Simulation summary

Crystal	Method	Remark	Result
oxygen on a monolayer of Pt on Rh(111) at +3% strain	the mean of r²SCAN and BEEF-vdW	-	E$_{ad}$ of O at 1/4 ML coverage -0.81 eV; perpendicular O vibrational frequency at 1/4 ML 436 cm-1; layer inversion energy for the two outermost layers under adsorbed oxygen -0.33 eV atom⁻¹
O/Zr(0001) system after a total O$_2$ exposure of 30 L at T = 300 K	the mean of r²SCAN and BEEF-vdW	a bulk oxide is more stable	E$_{ads}$ of the last O atoms -4.82 eV; average adsorption energy per O atom -5.69 eV
a-Ti$_{0.33}$Si$_{0.67}$/Si (contact sample 2, dopant: P_Si, plane 3, site 1, NN: 4 Si)	a tunnelling model on HSE06+SOC	-	decimal logarithm of the specific contact resistivity in ohm cm² -9.37
P-doped a-Ti$_{0.33}$(Si,Ge)0.67/Si$_{0.5}$Ge$_{0.5}$ interface (sample 4, dopant on Si site 3 in layer 2, coordination 1 Ti + 3 Ge + 1 Si)	HSE06+SOC	-	E$_{seg}$ relative to the bulk -0.59 eV; Φ$_{Bn}$ shift -0.298 eV